Calculated properties

compound & space group & functional & mean atomic volume [Å3/atom] \\
\hline
mercury titanate & R-3 & MACE-MPA-0 (machine-learned potential) & 12.9 \\